Computed values

With r2SCAN, we obtain for Au2TlSb [Pmc21] (no spin) an average volume per atom of 27.0 Å3/atom.
With r2SCAN, we obtain for Sr2Mg2CuP3 [P63/mmc, no. 194] an average volume per atom of 22.2 Å3/atom.